amorphous Al2O3 surface with OH at an areal density of 7.2 nm⁻², surface Al atom (bonded to 5 O, and to S of the adsorbate; 2.0 Å below the adsorbate-free surface's top heavy atom) beside intact adsorbed EtSH, coverage 0.90 × 10¹⁴ cm⁻² by r2SCAN on r2SCAN+rVV10 geometries (remark: one small patch, and a learned potential made the glass; the surface is metastable, as it has a lower form) -> Bader charge of Al (ground state) 2.50 e, Bader charge of Al (with the core hole, counting its charge) 2.86 e